{"formula": "K5Rb3Th2Se8", "sg": "P1", "xc": "r²SCAN", "energy of mixing from K4ThSe4 and Rb4ThSe4 in the C2/m structure [meV/atom]": 3.764}
{"formula": "Rb5K3Th2Se8", "sg": "P1", "xc": "r²SCAN+SOC", "remark": "doubtful: it includes the strain energy of another functional's geometry", "energy of mixing from K4ThSe4 and Rb4ThSe4 in the C2/m structure [meV/atom]": 2.327}